Calculated properties

Task: estimate the mTASK result for trigonal S3 Se5 Sn2 W2 in P3m1.
Answer: DOS near E$_{F}$ (about ±0.4 eV) 0.215 states/eV per atom

Task: estimate the DFT-PBEsol result for cubic Rb$_{2}$KYF$_{6}$.
Answer: lowest zone-centre optic mode frequency (negative when imaginary) -89.08 cm^-1

Q: What does DFT-PBEsol give for TaNbC2 in P-3m1 (at 4 GPa) (remark: doubtful)?
A: The DOS near E$_{F}$ (about ±0.2 eV) is 0.474 states/eV per atom.

Task: estimate the DFT-r2SCAN result for Ru4ZnGa5 in P4/mmm.
Answer: volume per atom 13.7 Å^3/atom

Task: estimate the SevenNet-l3i5 (machine-learned potential) result for cubic Ge1 Ir3 in Fm$\bar{3}$m.
Answer: lowest zone-centre optic mode frequency (negative when imaginary) 32.24 cm^-1

Q: What does vdW-DF-cx give for cubic Ag1 La1 O3 in Pm$\bar{3}$m?
A: The volume per atom is 13.5 Å^3/atom.

Task: estimate the PBEsol+SOC result for cubic Ni in Im$\bar{3}$m.
Answer: magnetic moment 0.50 Bohr magnetons per atom
As measured, Ni (bcc, Im-3m) has a saturation moment per atom of 0.52 μB (film under 3.5 nm thick on GaAs(001)).

Task: estimate the PBEsol+SOC result for tetragonal Fe5 Mn1 Pt4 in P4/mmm.
Answer: DOS near E$_{F}$ (about ±0.2 eV) 0.708 states/eV per atom, maximum spin magnetic moment on a single atom 3.244 Bohr magnetons and maximum on-site orbital magnetic moment (absolute value) 0.064 Bohr magnetons

Task: estimate the DFT-HSE06 result for hexagonal Te4 Ti3 in P6$_{3}$/m (in the Sb$_{3}$Te$_{4}$ lattice).
Answer: computed bandgap energy 0.00 eV

Task: estimate the WC result for CrB-type NbB ((001)-plane biaxial strain: +2.25%).
Answer: DOS near E$_{F}$ (about ±0.2 eV) 0.265 states/eV per atom, average v$_{F}$ 5.603 10⁵ m/s, strain energy per atom 20.46 meV atom⁻¹ and mean biaxial stress (tension positive) 12.09 GPa

Q: What does DFT-HSE06 give for Zn2GeO4 in R-3 (-3% uniaxial strain along [0001], other dimensions held)?
A: The lowest zone-centre optic mode frequency (negative when imaginary) is 66.57 cm^-1.

Q: What does SCAN give for In2AlAs2Sb in P-3m1?
A: The DOS near E$_{F}$ (about ±0.2 eV) is 0.434 states/eV per atom.

Task: estimate the DFT-PBEsol result for tetragonal Al5 Co1 in P4/mmm.
Answer: DOS near E$_{F}$ (about ±0.2 eV) 0.420 states/eV per atom, arithmetic mean of the Voigt and Reuss shear moduli 51.41 GPa, aggregate Young's modulus Y (VRH) 132.2 GPa, second-order elastic constant C$_{11}$ 227.2 GPa, second-order elastic constant C$_{12}$ 45.29 GPa and second-order elastic constant C$_{13}$ 55.10 GPa

Q: What does DFT-HSE06 give for orthorhombic Cr1 P1 Ru1 in Pnma ((001)-plane biaxial strain: +1.6%)?
A: The computed bandgap energy is 0.25 eV.

Task: estimate the DFT-PBEsol result for monoclinic C$_{4}$H$_{7}$BrINTe$_{2}$ in Cc.
Answer: enthalpy of formation -0.07 eV/atom

Task: estimate the rVV10 result for C10H8Cl2AgI2N2 in P-1 (-3.6% biaxial strain in the (001) plane).
Answer: DOS near E$_{F}$ (about ±0.4 eV) 0.122 states/eV per atom, strain energy per atom 3.513 meV atom⁻¹ and mean biaxial stress (tension positive) -1.280 GPa